DFT results

Calculations on Mg2ZnSb2 in P3m1, trigonal with DFT (r2SCAN) yield a conduction-band effective mass of 0.17 m_0.